First-principles data

[r2SCAN+rVV10] W(110) (clean surface), reaction HfCp(NMe2)3 → C11H22HfN3* + H* (by C-H scission; HfCp(NMe2)3 = (cyclopentadienyl)tris(dimethylamido)hafnium) at a full inhibitor layer of N,N-dimethylaniline (bound by PhNMe2 → C8H10N* + ½ H2; 2.0 per nm²), cell footprint 1.48 nm²: reacting C···H separation at the transition state = 1.90 angstrom, reacting H···W separation at the transition state = 2.04 angstrom, reacting C···W separation at the transition state = 3.93 angstrom
[DD-PBE0 on HSE06 geometries] monoclinic hafnium dioxide (P21/c), Hf-site Mn (MnHf), charge +2, spin 5/2, about C1 symmetry, nucleus: Mn with 6 O at 1.83 to 2.05 Å, part of the defect and with the most spin: N↑ − N↓ in the atom's Voronoi cell = 2.922 electrons
[DFT-HSE06] Ca-Zr co-doped wurtzite AlN with 12.5% Ca and 12.5% Zr on the cation sites, zero pressure, one Al36Ca6Zr6N48 SQS (remark: the same calculation in r2SCAN+rVV10 missed its lab check): electromechanical coupling coefficient k_t² = 13.4 %
[harmonic transition-state theory on optB88-vdW//rev-vdW-DF2] MoCl5(ads) → MoCl4(ads) + Cl(ads) on Mo(110) at a Si precoverage of 10.7 nm⁻², 1.12 nm² of surface per periodic cell (remark: the same calculation in rev-vdW-DF2 missed its lab check on clean surfaces' barriers; an adsorbed state may be short-lived; it may split as it lands; no saddle, as the path falls straight to the products; may be too fast, as any rise to the separated fragments isn't counted): base-10 logarithm of the forward reaction rate constant in s⁻¹ at 200 °C = 11.5, base-10 logarithm of the forward reaction rate constant in s⁻¹ at 300 °C = 11.6, base-10 logarithm of the forward reaction rate constant in s⁻¹ at 400 °C = 11.6